Crystal  Method  Remark  Result
crystalline W$_3$Mo/amorphous HfO$_2$ gate stack, with 7 O/nm² at the interface  r2SCAN with HSE06 band edges  a learned potential made the glass; doubtful  Schottky barrier Φ$_p$ 3.855 eV
crystalline TiWN$_2$/amorphous ZrO$_2$ gate stack, with 7 O/nm² at the interface  r2SCAN with HSE06 band edges  a learned potential made the glass; doubtful  Schottky barrier Φ$_p$ 2.778 eV
amorphous Si$_{0.7}$Al$_{0.3}$O$_{1.13}$N$_{0.48}$ in contact with GaN  r2SCAN with hybrid band edges  a learned potential made the glass  VBO (barrier for holes) 0.473 eV
Hf$_3$Re/amorphous Al$_2$O$_3$ gate stack  r2SCAN with HSE06 band edges  a learned potential made the glass; doubtful  Schottky barrier Φ$_p$ 4.723 eV
crystalline VZrC$_2$/amorphous Al$_2$O$_3$ gate stack, with 7 O/nm² at the interface  r2SCAN with HSE06 band edges  a learned potential made the glass; doubtful  Schottky barrier Φ$_p$ 4.075 eV
antiperovskite Ti$_3$AlC (100)/cubic CsPbCl$_3$ (100) Schottky contact  r2SCAN+rVV10 with HSE06 band edges  this method failed a lab check: a barrier's change between two metals on one substrate  Schottky barrier Φ$_p$ 1.28 eV
CoOs/amorphous HfO$_2$ gate stack  r2SCAN with HSE06 band edges  a learned potential made the glass; doubtful  Schottky barrier Φ$_p$ 3.424 eV
amorphous Ga$_{0.6}$Si$_{0.4}$O$_{1.46}$N$_{0.16}$ in contact with 4H-SiC  r2SCAN with hybrid band edges  a learned potential made the glass  VBO (barrier for holes) 2.22 eV